Simulation summary

SrMgC$_{2}$O$_{6}$ in #148, carbon-site germanium, 1-in-8 replacement by GW (G0W0 from PBEsol) → calculated largest gap near E$_{F}$ 6.874 eV, calculated HOMO-LUMO energy gap ΔE$_{HL}$ 6.874 eV
2H-BaNiO3 in P63/mmc, Mg substituting for Ni, 1 in 6 by r²SCAN+rVV10 → calculated largest gap near E$_{F}$ 1.611 eV, calculated HOMO-LUMO energy gap ΔE$_{HL}$ 0.000 eV
monoclinic Ga$_{2}$S$_{3}$, gallium-site gold (site 1 of 2), 1-in-24 replacement by PBEsol → calculated largest gap near E$_{F}$ 1.593 eV, calculated HOMO-LUMO energy gap ΔE$_{HL}$ 0.132 eV [measured: undoped Ga2S3 (Cc): band gap = 3.2 eV]
pyrite-type GeN$_{2}$, germanium-site silver, 1-in-16 replacement by LDA → calculated largest gap near E$_{F}$ 1.317 eV, calculated HOMO-LUMO energy gap ΔE$_{HL}$ 0.000 eV
PtZnC$_{4}$N$_{4}$ in #132, carbon-site germanium, 1-in-16 replacement by DD-RSH-CAM → calculated largest gap near E$_{F}$ 5.870 eV, calculated HOMO-LUMO energy gap ΔE$_{HL}$ 5.870 eV
CaBi$_{2}$TiO$_{6}$ in #146, bismuth-site hafnium (3-fold site), 1-in-6 replacement by r²SCAN+rVV10 → calculated largest gap near E$_{F}$ 1.815 eV, calculated HOMO-LUMO energy gap ΔE$_{HL}$ 1.126 eV
CdZn$_{5}$S$_{4}$Se$_{2}$ in #6, selenium-site phosphorus (site 1 of 2), 1-in-4 replacement by HSE06 → calculated largest gap near E$_{F}$ 2.251 eV, calculated HOMO-LUMO energy gap ΔE$_{HL}$ 0.000 eV
GeS$_{2}$ in #137 by GW (G0W0 from r²SCAN) → calculated largest gap near E$_{F}$ 2.697 eV, calculated HOMO-LUMO energy gap ΔE$_{HL}$ 2.697 eV [measured: GeS2 (phase not stated): band gap = 3.4 eV]
NaAg$_{2}$Cl$_{3}$ in #139 by HSE06 → calculated largest gap near E$_{F}$ 2.894 eV, calculated HOMO-LUMO energy gap ΔE$_{HL}$ 2.894 eV
elpasolite Rb2NaAlF6 in Fm-3m, As substituting for Al, 1 in 4 by HSE06 → calculated largest gap near E$_{F}$ 6.548 eV, calculated HOMO-LUMO energy gap ΔE$_{HL}$ 6.548 eV
BaPd$_{2}$S$_{4}$ in #11 by r²SCAN+D3(BJ)+SOC → calculated largest gap near E$_{F}$ 1.124 eV, calculated HOMO-LUMO energy gap ΔE$_{HL}$ 1.124 eV
M'-type GdTaO$_{4}$ by HISS → calculated largest gap near E$_{F}$ 6.604 eV, calculated HOMO-LUMO energy gap ΔE$_{HL}$ 6.604 eV, largest local spin magnetic moment μ$_{spin}$ 6.936 μB
BaY$_{2}$O$_{4}$ in #227, neutral missing oxygen atom, periodic cell with 28 atoms by HSE06 → calculated largest gap near E$_{F}$ 3.259 eV, calculated HOMO-LUMO energy gap ΔE$_{HL}$ 1.526 eV
stillwellite-type BaBAsO$_{5}$, neutral boron interstitial, periodic cell with 24 atoms by HSE06 → calculated largest gap near E$_{F}$ 2.318 eV, calculated HOMO-LUMO energy gap ΔE$_{HL}$ 2.082 eV, net spin magnetic moment per cell 1 μB, largest local spin magnetic moment μ$_{spin}$ 0.159 μB
RbMg4Bi3 in P4/mmm by HSE06 → calculated largest gap near E$_{F}$ 1.020 eV, calculated HOMO-LUMO energy gap ΔE$_{HL}$ 1.020 eV
AgFeI$_{4}$ in #82, iodine-site selenium, 5% Se doping by HSE06 (remark: not the ground state; doubtful) → calculated largest gap near E$_{F}$ 0.749 eV, calculated HOMO-LUMO energy gap ΔE$_{HL}$ 0.749 eV